DFT results

Task: estimate the RPA@PBEsol result for intermetallic Ru7Co (Fm-3m) (remark: doubtful: it includes the strain energy of another functional's geometry).
Answer: formation enthalpy 0.14 eV per atom

Q: What does SevenNet-l3i5 (machine-learned potential) give for intermetallic VIr7 (P-6m2)?
A: The bulk modulus is 313 GPa.

Q: What does M06-SX give for B5AlP5As (P3m1)?
A: The theoretical band gap is 0.41 eV.

Q: What does WC give for FeTi2S4 (Fd-3m) (at 6 GPa)?
A: The magnetic moment is 0.00 μ_B/atom.

Q: What does CHGNet 0.3.0 (machine-learned potential) give for Sr4AgCu3 (Pmm2) (-0.5% uniaxial strain along [100])?
A: The volume is 29.5 A^3/atom.

Q: What does HISS give for AgNi2IO6 (R3) (-1% (0001) biaxial strain) (remark: not the ground state)?
A: The magnetic moment is 0.40 μ_B/atom.

Q: What does PBEsol+D3(BJ) give for C4H12F4O2Se2Sn2 (P-1) (remark: doubtful: the cell may not be fully relaxed)?
A: The effective mass of electrons is 1.53 m₀.

Task: estimate the r²SCAN result for the hafnium aluminum carbide Hf5AlC2 (P-6m2) (remark: doubtful).
Answer: volume 17.1 A^3/atom

Q: What does GGA-PBEsol give for α-Sn (Fd-3m)?
A: The theoretical band gap is 0.00 eV.
When it is measured, the band gap is 0.0 eV (α, 300 K).

Q: What does r²SCAN give for intermetallic W3Pd2 (I4/mmm)?
A: The density of states N(E) averaged over approximately EF ± 0.2 eV is 0.684 states/eV per atom.

Task: estimate the GGA-PBEsol result for Y3ZrRh4 (P4/mmm) (-1% biaxial strain in the (001) plane) (remark: doubtful: the k-mesh, or the interpolation on it, may be too coarse).
Answer: density of states N(E) averaged over approximately EF ± 0.2 eV 0.490 states/eV per atom

Task: estimate the MACE-MPA-0 (machine-learned potential) result for intermetallic La2DyAg (I4/mmm).
Answer: formation enthalpy -0.14 eV per atom